Simulation summary

compound & space group & theory & result \\
\hline
CaMgAg$_{6}$ & Pmm2 & r2SCAN & Ca 3d PDOS at E$_{F}$ (states/eV/Ca atom) 0.45; Ag 4d PDOS at E$_{F}$ (states/eV/Ag atom) 0.030 \\
La$_{2}$CoGa$_{2}$ & C2/m & r2SCAN & La 5d PDOS at E$_{F}$ (states/eV/La atom) 0.66; La 4f PDOS at E$_{F}$ (states/eV/La atom) 0.088; Co 3d PDOS at E$_{F}$ (states/eV/Co atom) 0.53; Ga 4s PDOS at E$_{F}$ (states/eV/Ga atom) 0.026; Ga 4p PDOS at E$_{F}$ (states/eV/Ga atom) 0.35 \\
Mn3O5F & P2/m & r2SCAN+U & Mn 3d PDOS at E$_{F}$ (states/eV/Mn atom) 0.28; O 2p PDOS at E$_{F}$ (states/eV/O atom) 0.087; F 2p PDOS at E$_{F}$ (states/eV/F atom) 0.055 \\
Sc$_{3}$InB$_{4}$ & Pmmm & r2SCAN & Sc 3d PDOS at E$_{F}$ (states/eV/Sc atom) 0.68; In 5s PDOS at E$_{F}$ (states/eV/In atom) 0.019; In 5p PDOS at E$_{F}$ (states/eV/In atom) 0.18; B 2p PDOS at E$_{F}$ (states/eV/B atom) 0.13 \\
Ta3Rh & Pm-3n & r2SCAN & Ta 5d PDOS at E$_{F}$ (states/eV/Ta atom) 0.34; Rh 4d PDOS at E$_{F}$ (states/eV/Rh atom) 0.27 \\
VNiRuGe & I$\bar{4}$m2 & r2SCAN & V 3d PDOS at E$_{F}$ (states/eV/V atom) 0.68; Ni 3d PDOS at E$_{F}$ (states/eV/Ni atom) 0.16; Ru 4d PDOS at E$_{F}$ (states/eV/Ru atom) 0.17; Ge 4s PDOS at E$_{F}$ (states/eV/Ge atom) 0.017; Ge 4p PDOS at E$_{F}$ (states/eV/Ge atom) 0.054 \\
ErSnGe & Cmcm & r2SCAN & Er 5d PDOS at E$_{F}$ (states/eV/Er atom) 0.49; Sn 5s PDOS at E$_{F}$ (states/eV/Sn atom) 0.035; Sn 5p PDOS at E$_{F}$ (states/eV/Sn atom) 0.37; Ge 4s PDOS at E$_{F}$ (states/eV/Ge atom) 0.026; Ge 4p PDOS at E$_{F}$ (states/eV/Ge atom) 0.22 \\
La2IrPt & P-3m1 & r2SCAN & La 5d PDOS at E$_{F}$ (states/eV/La atom) 0.70; La 4f PDOS at E$_{F}$ (states/eV/La atom) 0.066; Ir 5d PDOS at E$_{F}$ (states/eV/Ir atom) 0.16; Pt 5d PDOS at E$_{F}$ (states/eV/Pt atom) 0.10 \\